Simulation summary

Cs2PtF6 (space group Fm-3m) was studied in r²SCAN + spin-orbit coupling, where its r²SCAN bandgap including SOC equals 3.06 eV.
Pb3(AsO4)Br3 (space group R3m) was studied in r²SCAN + spin-orbit coupling, where its r²SCAN bandgap including SOC equals 3.27 eV.